When a Ga atom (bonded to 4 O at 1.82 to 1.89 Å) in a-InGaZnO4 (cooling rate 270 K/ps) (non-defective cell, melt-quench realization 2) is calculated with r2SCAN with semicore states (remark: such values missed their lab check; a learned potential made the glass), the ⁷¹Ga quadrupolar coupling constant C_Q is 16.3 MHz.